| Compound | Space group | System | Functional | Remark | Result |
|---|---|---|---|---|---|
| trigonal CsIrTe2 | P-3m1 | - | optB86b-vdW | without LO-TO splitting | highest phonon wavenumber at q = 0 (without LO–TO splitting) 174 cm⁻¹ |
| cubic Na4Br3I | Pm-3m | - | SG4 | - | VRH Poisson's ratio 0.258; speed of sound (longitudinal, polycrystalline) 3.095 km s⁻¹; aggregate shear-wave velocity VS 1.768 km s⁻¹; elastic-constant Debye temperature TD 192.0 K |
| rhombohedral SnB2TiO6 | R-3 | - | SevenNet-l3i5 (machine-learned potential) | - | average volume per atom 11.4 Å³ per atom |
| tetragonal Cu4Si | I4/m | +2.25% uniaxial strain along [001], other dimensions held | optB88-vdW | - | N(E) within ~0.2 eV of EF 0.276 states/eV per atom; energy difference ΔE with respect to the unstrained lattice 3.063 meV atom⁻¹; uniaxial normal stress (compression negative) 3.788 GPa |
| cubic Co7Ag | Fm-3m | on the lattice of Co7Cu | r2SCAN | - | N(E) within ~0.2 eV of EF 0.946 states/eV per atom; spin polarisation near the Fermi level -73.34 %; largest local spin magnetic moment μ_spin 1.903 μB |
| rhombohedral TiSnPtS6 | R3 | at 8 GPa | PET-MAD-S 1.6+D3(BJ) (machine-learned potential) | without LO-TO splitting | highest phonon wavenumber at q = 0 (without LO–TO splitting) 370 cm⁻¹ |
| cubic RhCo7 | Fm-3m | - | r2SCAN | - | average volume per atom 11.4 Å³ per atom |
| tetragonal Cs2NaAlBrF5 | I4mm | - | r2SCAN | doubtful: the cell and its end members may not have kept one structure | ΔH_mix relative to Cs2NaAlF6 (Fm-3m) and Cs2NaAlBr6 (Fm-3m) 81.09 meV atom⁻¹ |
| monoclinic Ag2CdGeSeTe3 | Cm | - | r2SCAN | - | E_f -0.24 eV atom⁻¹ |
| tetragonal YRuRh2C | P4/mmm | - | r²SCAN+D3(BJ)-ATM | - | N(E) within ~0.2 eV of EF 0.623 states/eV per atom |
| Ti6Nb2VZn3 | Cmmm | - | r2SCAN | - | average volume per atom 16.1 Å³ per atom |
| monoclinic Ti2ZnSn | C2/m | - | PET-OMat-S (machine-learned potential) | - | average volume per atom 17.3 Å³ per atom |
| InGaSe3 | P63/mmc | - | r²SCAN+D3(BJ) | - | E_f -0.51 eV atom⁻¹ |
| orthorhombic Hf2IrSi2 | Immm | - | r²SCAN+rVV10 | - | E_f -1.01 eV atom⁻¹ |
| trigonal NaCaScF6 | P3 | - | r2SCAN | - | calculated band-gap energy 7.01 eV |
| tetragonal SrCa2LaNi | P4/mmm | - | r2SCAN | without LO-TO splitting | highest phonon wavenumber at q = 0 (without LO–TO splitting) 184 cm⁻¹ |